First-principles data

1. Al2CrFe5 in I4/mmm, no. 139: LDA frequency of the lowest Γ-point optical mode (negative values denote imaginary frequencies) 186.7 cm-1
2. Ba2In9SrZn3 in Fmm2, no. 42: HSE (remark: doubtful: it includes the strain energy of another functional's geometry) ΔE_f -0.40 eV atom⁻¹
3. Al2As5In4P in P3m1, no. 156: GGA-PBEsol volume per atom 25.9 Å³ per atom
4. N in P63/mmc, at 1 GPa: r²SCAN+D3(BJ) (remark: doubtful) harmonic average of the effective mass of holes over crystal directions 2.579 m_0
5. AsAu2Ca2Sb in P3m1, no. 156, (0001)-plane biaxial strain: +3%, cell clamped out of plane: HSE computed band gap E_g 0.00 eV
6. C2OsU2 in I4/mmm, no. 139, +1.2% (001) biaxial strain: r²SCAN (remark: doubtful) near-E_F spin polarization 60.57 %, energy difference ΔE with respect to the unstrained lattice 5.342 meV/atom, average in-plane normal stress (+ tensile, − compressive) 4.247 GPa
7. CaO8P2Ti in C2/m, no. 12, +2.4% (100) biaxial strain: CAM-B3LYP computed band gap E_g 7.22 eV
8. YbMnIn5 in P4/mmm: r²SCAN volumetric mass density 7.999 g/cm^3, ⟨d_NN⟩ 2.935 Å, lattice parameter a 4.703 Å, lattice parameter c 7.529 Å, mean bond length between the Mn site and its 8 nearest neighbours 2.819 Å
9. V2MnS4Se2 in P3m1: rev-vdW-DF2 net magnetization 0.25 μ_B/atom
10. Bi2Cs2Pt in Cmcm, no. 63, in the unit cell of Cs2PtSb2: r²SCAN (remark: doubtful) harmonic average of the effective mass of holes over crystal directions 1.237 m_0
11. FeS4Ti2 in Fd-3m, no. 227: r²SCAN net magnetization 0.12 μ_B/atom
12. AlGa6La in P4/mmm, no. 123: r²SCAN computed band gap E_g 0.00 eV